GFN1-xTB (tight binding) run on InAl2P2As (P3m1) finished: isotropic shear modulus μ (Hill approximation) = 25.73 GPa, Hill-averaged Young's modulus = 68.29 GPa, elastic constant C11 = 103.4 GPa, elastic constant C12 = 47.40 GPa, elastic constant C13 = 41.88 GPa, elastic constant C33 = 123.8 GPa
DFT (LDA) run on TaV2S6 (tantalum vanadium sulfide) (R-3) (remark: doubtful: it includes the strain energy of another functional's geometry) finished: enthalpy of formation = -1.05 eV per atom
DFT-PBEsol run on AgCuIn2Te4 (silver copper indium telluride) (I-42m), -2% biaxial strain in the (001) plane finished: computed VBM–CBM gap = 0.00 eV
DFT-r2SCAN run on Ba2SrB2O6 (R-3m) (remark: doubtful) finished: orientationally averaged effective hole mass (harmonic average) = 1.768 m_e
EAM (force field) run on hcp aluminium finished: lowest optical phonon frequency at Γ (imaginary shown as negative) = 131.9 cm^-1
r2SCAN+D3(BJ)-ATM run on BaSrMgB2S6 (Cm), -2% biaxial strain in the (100) plane finished: computed smallest direct gap = 2.019 eV
v2-sregTM run on Ag2HgSnSSe3 (Cm) finished: computed VBM–CBM gap = 0.00 eV
DFT-PBEsol run on Mg2Hg2ZnS5 (magnesium mercury zinc sulfide) (R3m) finished: orientationally averaged effective hole mass (harmonic average) = 0.334 m_e, isotropic shear modulus μ (Hill approximation) = 18.22 GPa, Hill-averaged Young's modulus = 49.72 GPa, elastic constant C11 = 91.26 GPa, elastic constant C12 = 49.20 GPa